Computed values

[r2SCAN] NbMnGa (Imma): plasma frequency = 1.90 eV, Fermi-surface rms average of vF = 2.42 ×10⁵ m/s, product of resistivity and mean free path = 35.7 ×10⁻¹⁶ Ω m², smallest principal plasma frequency = 1.55 eV, ωp,max = 2.44 eV, best-axis ρλ = 22.1 ×10⁻¹⁶ Ω m²
[r2SCAN+rVV10] ScZrSb2 (R-3m): plasma frequency = 4.19 eV, Fermi-surface rms average of vF = 5.51 ×10⁵ m/s, product of resistivity and mean free path = 16.3 ×10⁻¹⁶ Ω m², smallest principal plasma frequency = 3.79 eV, ωp,max = 4.38 eV, best-axis ρλ = 15.1 ×10⁻¹⁶ Ω m²
[r2SCAN] Pd6BAs2 (P21/c): plasma frequency = 3.12 eV, Fermi-surface rms average of vF = 3.81 ×10⁵ m/s, product of resistivity and mean free path = 20.7 ×10⁻¹⁶ Ω m², smallest principal plasma frequency = 2.84 eV, ωp,max = 3.39 eV, best-axis ρλ = 17.8 ×10⁻¹⁶ Ω m²
[r2SCAN] CoInNbS3 (P21/m): plasma frequency = 0.40 eV, Fermi-surface rms average of vF = 1.18 ×10⁵ m/s, product of resistivity and mean free path = 404 ×10⁻¹⁶ Ω m², smallest principal plasma frequency = 0.27 eV, ωp,max = 0.50 eV, best-axis ρλ = 266 ×10⁻¹⁶ Ω m²
[r2SCAN] Sn5As4S (I4/mmm): plasma frequency = 6.74 eV, Fermi-surface rms average of vF = 10.8 ×10⁵ m/s, product of resistivity and mean free path = 12.4 ×10⁻¹⁶ Ω m², smallest principal plasma frequency = 6.08 eV, ωp,max = 7.05 eV, best-axis ρλ = 11.7 ×10⁻¹⁶ Ω m²
[r2SCAN] Sr2ZnGa3Ge4 (P-4m2): plasma frequency = 5.55 eV, Fermi-surface rms average of vF = 11.4 ×10⁵ m/s, product of resistivity and mean free path = 19.7 ×10⁻¹⁶ Ω m², smallest principal plasma frequency = 1.18 eV, ωp,max = 6.75 eV, best-axis ρλ = 13.6 ×10⁻¹⁶ Ω m²
[r2SCAN+rVV10] K3Tl2NpS6 (C2/m): plasma frequency = 1.81 eV, Fermi-surface rms average of vF = 2.78 ×10⁵ m/s, product of resistivity and mean free path = 44.0 ×10⁻¹⁶ Ω m², smallest principal plasma frequency = 0.24 eV, ωp,max = 2.28 eV, best-axis ρλ = 28.1 ×10⁻¹⁶ Ω m²
[r2SCAN] Y2Zr4Al3N3 (C2/c): plasma frequency = 2.48 eV, Fermi-surface rms average of vF = 3.35 ×10⁵ m/s, product of resistivity and mean free path = 30.0 ×10⁻¹⁶ Ω m², smallest principal plasma frequency = 1.71 eV, ωp,max = 2.95 eV, best-axis ρλ = 22.8 ×10⁻¹⁶ Ω m²
[r2SCAN+U] Sr3Mn2IrO9 (P-3m1): plasma frequency = 1.79 eV, Fermi-surface rms average of vF = 2.20 ×10⁵ m/s, product of resistivity and mean free path = 40.4 ×10⁻¹⁶ Ω m², smallest principal plasma frequency = 1.37 eV, ωp,max = 1.97 eV, best-axis ρλ = 33.2 ×10⁻¹⁶ Ω m²
[r2SCAN] MoNiRhPt (I-4m2): plasma frequency = 5.14 eV, Fermi-surface rms average of vF = 4.40 ×10⁵ m/s, product of resistivity and mean free path = 8.78 ×10⁻¹⁶ Ω m², smallest principal plasma frequency = 5.04 eV, ωp,max = 5.19 eV, best-axis ρλ = 8.42 ×10⁻¹⁶ Ω m²
[r2SCAN] NaPt2Ga2 (P4/mbm): plasma frequency = 5.41 eV, Fermi-surface rms average of vF = 8.49 ×10⁵ m/s, product of resistivity and mean free path = 15.0 ×10⁻¹⁶ Ω m², smallest principal plasma frequency = 5.39 eV, ωp,max = 5.46 eV, best-axis ρλ = 14.3 ×10⁻¹⁶ Ω m²
[r2SCAN] Ba2Au4In3Sb (P-4m2): plasma frequency = 3.62 eV, Fermi-surface rms average of vF = 4.57 ×10⁵ m/s, product of resistivity and mean free path = 19.5 ×10⁻¹⁶ Ω m², smallest principal plasma frequency = 2.11 eV, ωp,max = 4.17 eV, best-axis ρλ = 14.8 ×10⁻¹⁶ Ω m²
[r2SCAN] Rb3Zn2F9 (R-3c): plasma frequency = 0.49 eV, Fermi-surface rms average of vF = 0.45 ×10⁵ m/s, product of resistivity and mean free path = 103 ×10⁻¹⁶ Ω m², smallest principal plasma frequency = 0.44 eV, ωp,max = 0.57 eV, best-axis ρλ = 74.2 ×10⁻¹⁶ Ω m²
[r2SCAN] AgPtBr2F4 (C2/m): plasma frequency = 2.32 eV, Fermi-surface rms average of vF = 3.18 ×10⁵ m/s, product of resistivity and mean free path = 33.2 ×10⁻¹⁶ Ω m², smallest principal plasma frequency = 0.59 eV, ωp,max = 3.80 eV, best-axis ρλ = 13.6 ×10⁻¹⁶ Ω m²
[r2SCAN] AlGe (Cm): plasma frequency = 6.14 eV, Fermi-surface rms average of vF = 11.5 ×10⁵ m/s, product of resistivity and mean free path = 17.4 ×10⁻¹⁶ Ω m², smallest principal plasma frequency = 2.20 eV, ωp,max = 9.88 eV, best-axis ρλ = 7.68 ×10⁻¹⁶ Ω m²
[r2SCAN] La2ScPt7P3 (I-4m2): plasma frequency = 3.01 eV, Fermi-surface rms average of vF = 4.36 ×10⁵ m/s, product of resistivity and mean free path = 25.1 ×10⁻¹⁶ Ω m², smallest principal plasma frequency = 1.90 eV, ωp,max = 3.43 eV, best-axis ρλ = 19.3 ×10⁻¹⁶ Ω m²